Simulation summary

Formula & System & Theory & Remark & Result \\
\hline
pristine p(2×2)-reconstructed Si(100) with buckled dimers & Cl atom (in Cl3Mo; bonded to Mo) of reacted MoCl5 (split into Cl3Mo (on Si) and 2 × Cl (on Si)), at a coverage of 0.85/nm² & HSE06 ΔSCF on r2SCAN+rVV10 geometries & not checked against measurements; other products may be lower & Cl 2p3/2 binding energy shift relative to Cl bonded to H in gas-phase HCl -4.56 eV \\
hydroxyl-covered monoclinic HfO2(-111) with OH densities of 2.3 nm⁻² (terminal) and 2.3 nm⁻² (bridging) & Cl atom (bonded to Si; accepting an H bond from O) of intact adsorbed SiMe2Cl2, at a coverage of 0.76/nm² & PBEsol ΔSCF on r2SCAN+rVV10 geometries & not checked against measurements; partly dissociated, with a bond stretched by over 18%; at best metastable, as a reacted form is lower & core-level Cl 2p3/2 binding-energy shift (relative to Cl bonded to Si in gaseous SiMe2Cl2) -1.69 eV \\